intermetallic TiWCo6 [Fm-3m, no. 225] by PET-OMat-S (machine-learned potential) -> longitudinal speed of sound in a polycrystal 5.962 km/s, transverse speed of sound in a polycrystal 3.409 km/s, elastic Debye temperature 499.9 K
Ru7Pt [P4/mmm] by PBEsol -> density of states within about 0.2 eV of the Fermi level 0.995 states/eV per atom